Computed values

According to r2SCAN+U, MgMoO4 (space group No. 214) (temperature: 300) has a four-phonon scattering fraction for heat-carrying modes at 300 K from the Boltzmann transport equation with r2SCAN+U of 6.1 %.

According to DFT (r2SCAN), HfTa2ReOsB2 (space group No. 38) has a magnetic moment per atom of 0.00 μB/atom.

At the r2SCAN, for the best-conducting or the mean polarisation level, Na4AuO (space group No. 63) shows a threshold energy for interband transitions to give ε″ = 1 (most conductive or averaged polarisation) of 0.40 eV and a lowest plasmon energy ħω_p (highest-conductivity or averaged polarization) of 1.07 eV.

At the HSE06, on the structure from r2SCAN, of the electrons alone, at long wavelengths level, AlSnF5 (space group P21/c) shows a birefringence Δn calculated with HSE06 of 0.045 and a refractive index from the HSE06 hybrid functional of 1.560.